Calculated properties

1. Hg2CdS3 (Cc): r2SCAN+rVV10 max. phonon frequency 296 cm⁻¹, ⟨ω_ph⟩ 157 cm⁻¹, Debye temp. (from avg. phonon frequency) 300 K, max. phononic bandgap width 69 cm⁻¹, vibrational energy at 0 K 29.1 meV atom⁻¹, mass-specific isochoric heat capacity at 298 K 0.230 J/g·K
2. B2AsP (P-4m2): DFT-r2SCAN square root of the per-axis mean-square displacement (MSD) of B at 0 K 0.052 Å, square root of the per-axis mean-square displacement (MSD) of As at 0 K 0.033 Å, square root of the per-axis mean-square displacement (MSD) of P at 0 K 0.040 Å
3. PdAsS (P2_13): DFT-r2SCAN relative increase in electrical resistivity with temperature at room temperature 0.38 % per K, electrical resistivity at 77 K 6.7 μΩ·cm, current-weighted carrier mean free path ℓ (300 K) 6.3 nm, Drude momentum relaxation time at room temperature 10 fs, carrier thermal conductivity at room temperature according to the Wiedemann–Franz law 14 W/mK, unscreened plasma frequency 3.0 eV
4. LaFe3(BO3)4 (R32): r2SCAN+U (remark: without LO-TO splitting) highest phonon wavenumber at q = 0 (without LO–TO splitting) 1308 cm⁻¹
5. chalcopyrite MgSiP2 (I-42d), holes: r2SCAN + spin-orbit coupling absolute Seebeck coefficient S(T = 600 K) at doping level N = 1e+18 cm⁻³ 662 μV/K, absolute Seebeck coefficient S(T = 600 K) at doping level N = 1e+19 cm⁻³ 467 μV/K, absolute Seebeck coefficient S(T = 600 K) at doping level N = 1e+20 cm⁻³ 294 μV/K, absolute Seebeck coefficient S(T = 600 K) at doping level N = 1e+21 cm⁻³ 151 μV/K
6. In2Se3 (Cc), negative charge carriers (e⁻): HSE06 + spin-orbit coupling absolute Seebeck coefficient S(T = 900 K) at doping level N = 1e+18 cm⁻³ -405 μV/K, absolute Seebeck coefficient S(T = 900 K) at doping level N = 1e+19 cm⁻³ -217 μV/K, absolute Seebeck coefficient S(T = 900 K) at doping level N = 1e+20 cm⁻³ -79 μV/K
7. Al6Ge5 (R-3c): DFT-r2SCAN mass-specific heat capacity at room temperature 0.480 J/g·K
8. BaPdWO6 (P312), at 300 K: DFT-r2SCAN intragrain lattice thermal conductivity along a for a grain size of 100 nm 3.3 W/mK, κ_L along b in a single 100 nm grain 3.3 W/mK, lattice thermal conductivity κ_L of an individual 100 nm crystallite along the c axis 2.0 W/mK
9. NiAs-type MgSe (P6_3/mmc), temperature: 600 K: DFT-r2SCAN median free path of the heat carriers 5.1 nm, median v_g (heat carriers) 2.8 km/s, τ_median of heat-conducting phonons 1.8 ps
10. Sn2O(SO4) (P-421c): DFT-r2SCAN (remark: signs depend on the cell's orientation) piezo coefficient d14 -9.0 pC/N, piezo coefficient d36 7.0 pC/N
11. La3MnGaSe7 (P6_3), temperature: 600 K: r2SCAN+rVV10 lattice thermal conductivity κ_L in the a direction 0.62 W/mK, κ_lat (b axis) 0.62 W/mK, κ_lat (c axis) 0.89 W/mK
12. Pt5AgSi (P4/mmm): DFT-r2SCAN electron-phonon coupling strength 0.43, relative contribution of the three lowest phonon branches to λ 29 %, SC transition temperature (Tc) 0.34 K, superconducting Tc from anisotropic theory 0.42 K, superconducting transition temperature from the McMillan formula 0.38 K, Allen–Dynes T_c 0.39 K
13. Rb2SnO2 (P2_12_12_1): DFT-r2SCAN conduction-band Fröhlich electron–phonon coupling constant 4.76, e⁻ polaron binding energy 144 meV, hole Fröhlich parameter α_h 5.24, polaronic binding energy of a hole 160 meV, polaron effective mass m_p* (holes) 8.0 m_0, average LO phonon energy 28 meV
14. Ba3ScRhO6 (R-3c), temperature: 300 K: DFT-r2SCAN intragrain lattice thermal conductivity along a for a grain size of 100 nm 2.9 W/mK, κ_L along b in a single 100 nm grain 2.9 W/mK, lattice thermal conductivity κ_L of an individual 100 nm crystallite along the c axis 7.0 W/mK
15. LiLuW2O8 (P2/c), at 600 K: DFT-r2SCAN frequency ω at which the normalized cumulative κ_L of 100 nm grains reaches 50% 67 cm⁻¹, frequency ω at which the normalized cumulative κ_L of 100 nm grains reaches 90% 651 cm⁻¹
16. Pr4O4(PO4)Cl (Pmn2_1): DFT-r2SCAN static dielectric constant ε_0 17